Calculated properties

- MoW2NbS8 (No. 187), V(S)⁰ (site 3 of 4), calculated in a cell of 36 atoms: r2SCAN+D3(BJ) mean outward shift of the defect site's first shell of neighbours -0.030 Å, largest shift of a host atom 0.046 Å
- TaSiC2 (No. 186), V(Si)⁰, calculated in a cell of 32 atoms: DFT-PBEsol mean outward shift of the defect site's first shell of neighbours 0.178 Å, largest shift of a host atom 0.184 Å